Computed values

crystal	case	theory	remark	line energy of an isolated step (extrapolated from terraces 5.9 to 13.7 Å wide) [meV/Å]
WSi2 (tungsten disilicide)	[1-11]-oriented step edge on the (110) face, C11b structure, unreconstructed, one layer high	DFT (PBEsol)	the same calculation in r2SCAN+rVV10 missed its lab check	99.7